| Compound | Symmetry | Case | Theory | Remark | Surface formation energy [J/m2] |
|---|---|---|---|---|---|
| FeCo3Ni3B3 | P63mc, hexagonal | (10-10) face | r²SCAN | - | 2.47 |
| CdZnSb2 | P21/m, monoclinic | (011) face | r²SCAN | perhaps lowered by a distortion | 0.31 |
| CaSiO3 | R-3 | (10-11) surface | r²SCAN | - | 1.05 |
| K18VAs5S24 | P-4, tetragonal | (116) face | r²SCAN | - | 0.31 |
| Ni12Ga7GeAs4 | Pm, monoclinic | (12-1) face, spin polarisation off | r²SCAN | - | 1.45 |
| β-diniobium carbide | - | (10-11) face | r²SCAN | - | 2.81 |
| CoPd6AuSe4S4 | P-4 | (001) surface | PBEsol | - | 0.70 |
| quaternary Heusler MnFeCoSi | - | (111) face | r²SCAN | - | 2.43 |
| mercuric iodide | P-3m1, trigonal | (01-13) face | r2SCAN+rVV10 | perhaps lowered by a distortion | 0.16 |
| RbAg(NO3)F | Pnn2, orthorhombic | (031) face | r²SCAN | may be polar | 0.27 |
| CdIn2GeAs4 | I-4, tetragonal | (110) face | r2SCAN+rVV10 | - | 0.72 |
| NbFeBe4 | F-43m, cubic | (100) face | r²SCAN | - | 2.74 |
| LiZnP | P63/mmc | (0001) surface | r²SCAN | perhaps lowered by a distortion | 0.81 |
| Ni6PtGa | P4/mmm, tetragonal | (001) face | PBEsol | - | 1.98 |
| TaNiAs | Pnma, orthorhombic | (100) face, spin polarisation off | r²SCAN | - | 1.58 |
| Ta3Te | P4/nmm | (001) surface | r²SCAN | - | 0.10 |
| VSe5 | Cmcm | (021) surface | r2SCAN+rVV10 | - | 0.29 |
| Na4CdO3 | I-4m2, tetragonal | (101) face | r2SCAN+rVV10 | - | 0.54 |
| Mg2Sc3ZrON5 | Pm, monoclinic | (101) face | r²SCAN | - | 1.25 |
| ScV2Pd4Sb4 | I-42m | (101) surface | r²SCAN | - | 1.06 |
| Pb3InSe3Br | Pm-3m | (211) surface | r2SCAN+rVV10 | - | 0.29 |
| Si2B11P | Cm, monoclinic | (010) face | r²SCAN | - | 3.10 |
| Hg2AuInTe4 | I-42m, tetragonal | (101) face | r2SCAN+rVV10 | perhaps lowered by a distortion | 0.27 |
| strontium peroxide | P1, triclinic | (01-3) face | r²SCAN | may be polar | 0.41 |
| CoPd5SiB | Pmc21 | (010) surface | r²SCAN | - | 1.59 |
| Sc2CoSi2 | C2/m | (20-1) surface | r²SCAN | - | 1.32 |
| YNiO3 | Pnma | (001) surface | r²SCAN | - | 1.56 |
| CsFeO2 | Ima2, orthorhombic | (110) face | r2SCAN+U | - | 0.73 |
| Nb12MoSn3 | Pmmm, orthorhombic | (122) face | r²SCAN | - | 2.22 |
| Cs2MnS2 | Ibam, orthorhombic | (110) face | r²SCAN | - | 0.18 |
| Li6BeI8 | Fm-3m, cubic | (311) face | r²SCAN | perhaps lowered by a distortion | 0.06 |
| Ca4RuO6 | R-3c, rhombohedral | (10-10) face | r²SCAN | - | 1.24 |